Formula & System & Functional & Remark & Result \\
\hline
adsorbate-free Ru(0001) & C atom (in CH3; bonded to 3 H, and to 3 Ru of the surface) of the adsorbed product of the step NMe2* → NMe* + CH3* (earlier: NMe2 is adsorbed alone), θ = 0.99 nm⁻² & PBEsol ΔSCF on r2SCAN+rVV10 geometries & not checked against measurements; the product may have lower forms & core-level C 1s binding-energy shift (relative to C bonded to 3 H and N in gaseous HNMe2, after adding the adsorbate-free surface's work function) -1.94 eV \\
clean monoclinic HfO₂(1̄11) surface & C atom (bonded to 3 H and C; 2.2 Å above the adsorbate-free surface's top heavy atom; one of 2 alike) of intact adsorbed GaEt3, θ = 0.76 nm⁻² & r2SCAN ΔSCF on r2SCAN+rVV10 geometries & not checked against measurements & C 1s chemical shift ΔEb against C with 3 H and one C as neighbours in triethylgallium vapour -1.04 eV; initial-state part of the C 1s shift (relative to C bonded to 3 H and C in gaseous GaEt3) 0.14 eV; final-state (screening) part of the C 1s shift (relative to C bonded to 3 H and C in gaseous GaEt3) -1.18 eV \\
pristine RuAl(110) & C atom (bonded to 3 H and C; one of 2 alike) of intact adsorbed HNEt2, θ = 1.00 nm⁻² & r2SCAN ΔSCF on r2SCAN+rVV10 geometries & not checked against measurements & core-level C 1s binding-energy shift (relative to C bonded to 3 H and C in gaseous HNEt2, after adding the adsorbate-free surface's work function) -0.86 eV; initial-state part of the C 1s shift (relative to C bonded to 3 H and C in gaseous HNEt2, after adding the adsorbate-free surface's work function) 1.81 eV; final-state (screening) part of the C 1s shift (relative to C bonded to 3 H and C in gaseous HNEt2, after adding the adsorbate-free surface's work function) -2.67 eV \\
Ir(111), with a quarter layer of O in fcc hollows (2×2) & C atom (bonded to N and 2 C; C-N 1.35 Å, C-C 1.39 to 1.41 Å) of intact adsorbed benzotriazole, coverage 0.98 per nm² & r2SCAN ΔSCF on r2SCAN+rVV10 geometries & not checked against measurements & core-level C 1s binding-energy shift (relative to C bonded to N and 2 C in gaseous benzotriazole, 1.36, 1.39 and 1.41 Å from its heavy neighbours, after adding the adsorbate-free surface's work function) -0.29 eV; initial-state part of the C 1s shift (relative to C bonded to N and 2 C in gaseous benzotriazole, 1.36, 1.39 and 1.41 Å from its heavy neighbours, after adding the adsorbate-free surface's work function) 1.53 eV; final-state (screening) part of the C 1s shift (relative to C bonded to N and 2 C in gaseous benzotriazole, 1.36, 1.39 and 1.41 Å from its heavy neighbours, after adding the adsorbate-free surface's work function) -1.82 eV \\
bare amorphous InGaZnO4 & C atom (bonded to 2 H, C and Al; C-C 1.53 Å, C-Al 1.96 Å) of intact adsorbed AlEt3, coverage 0.86 per nm² & r2SCAN ΔSCF on r2SCAN+rVV10 geometries & not checked against measurements; one small patch, and a learned potential made the glass; at best metastable, as a reacted form is lower & binding-energy shift ΔEB of the C 1s level relative to C with 2 H, C and Al as neighbors in gaseous Et3Al -0.22 eV; initial-state part of the C 1s shift (relative to C bonded to 2 H, C and Al in gaseous AlEt3) 0.97 eV; final-state (screening) part of the C 1s shift (relative to C bonded to 2 H, C and Al in gaseous AlEt3) -1.19 eV \\
am-SiO₂ with a surface concentration of 4.1 Si-CH₃ moieties per nm² & C atom (in C2H4; bonded to 2 H and C, and to C of the surface) of reacted C2H4 (turned into C3H7 (with CH3 from the slab, on Si)), θ = 0.69 nm⁻² & PBEsol ΔSCF on r2SCAN+rVV10 geometries & not checked against measurements; one small patch, and a learned potential made the glass; other products may be lower & ΔBE(C 1s) vs. C bonded to 2 H and C in C₂H₄(g) -1.10 eV \\
bare TiSi₂ (001) substrate (C54 phase) & C atom (bonded to H and 3 F) of intact adsorbed CHF3, θ = 0.64 nm⁻² & RPBE ΔSCF on r2SCAN+rVV10 geometries & not checked against measurements; the thin slab distorts; the surface is metastable, as it has a lower form & C 1s binding energy shift vs. gaseous CHF₃ (reference C bonded to H and 3 F) after adding the work function of the surface without the adsorbate -2.74 eV \\
bare Mo(110) & C atom (bonded to 3 H and Si, and to Mo of the surface; one of 2 alike) of intact adsorbed SiMe3(NHSiMe3), coverage 0.89 per nm² & RPBE ΔSCF on r2SCAN+rVV10 geometries & not checked against measurements & core-level C 1s binding-energy shift (relative to C bonded to 3 H and Si in gaseous SiMe3(NHSiMe3), after adding the adsorbate-free surface's work function) -1.08 eV \\
β-Si3N4(0001) with 6.0 NH2 and 6.0 NH per nm² & C atom (bonded to 3 H and Al; one of 2 alike) of intact adsorbed AlMe2(OiPr), coverage 0.67 per nm² & r2SCAN ΔSCF on r2SCAN+rVV10 geometries & not checked against measurements & chemical shift of the carbon 1s binding energy relative to carbon bound to 3 H and Al in dimethylaluminium isopropoxide vapour -2.41 eV; initial-state part of the C 1s shift (relative to C bonded to 3 H and Al in gaseous AlMe2(OiPr)) -1.47 eV; final-state (screening) part of the C 1s shift (relative to C bonded to 3 H and Al in gaseous AlMe2(OiPr)) -0.94 eV \\
pristine TiN(100) & C atom (bonded to 2 H, O and C) of intact adsorbed SiMe3(OEt), θ = 0.86 nm⁻² & r2SCAN ΔSCF on r2SCAN+rVV10 geometries & not checked against measurements; the hole is probably overscreened in this small cell & core-level C 1s binding-energy shift (relative to C bonded to 2 H, O and C in gaseous SiMe3(OEt), after adding the adsorbate-free surface's work function) -1.29 eV; final-state (screening) part of the C 1s shift (relative to C bonded to 2 H, O and C in gaseous SiMe3(OEt), after adding the adsorbate-free surface's work function) -2.18 eV \\
Si(100)-(2×1) with the dangling bond of every dimer atom saturated by one H & C atom (in C5H3F6O2; bonded to 3 F and C; one of 2 alike) of reacted hexafluoroacetylacetone (enol) (turned into C5H3F6O2 (with H from the slab, on Si)), θ = 0.85 nm⁻² & r2SCAN ΔSCF on r2SCAN+rVV10 geometries & not checked against measurements; other products may be lower & C 1s core-level shift with respect to the C atom of gaseous hexafluoroacetylacetone that is bonded to 3 F and C and lies 1.34, 1.34, 1.34 and 1.52 Å from its heavy neighbours -2.10 eV; initial-state part of the C 1s shift (relative to C bonded to 3 F and C in gaseous Hhfac, 1.34, 1.34, 1.34 and 1.52 Å from its heavy neighbours) -1.07 eV; final-state (screening) part of the C 1s shift (relative to C bonded to 3 F and C in gaseous Hhfac, 1.34, 1.34, 1.34 and 1.52 Å from its heavy neighbours) -1.03 eV \\
adsorbate-free Ta(110) & C atom (in C2H5O; bonded to 2 H, O and C) of reacted EtOH (split into C2H5O (on Ta) and H (on Ta)), θ = 0.81 nm⁻² & PBEsol ΔSCF on r2SCAN+rVV10 geometries & not checked against measurements; other products may be lower & core-level C 1s binding-energy shift (relative to C bonded to 2 H, O and C in gaseous EtOH, after adding the adsorbate-free surface's work function) -1.20 eV \\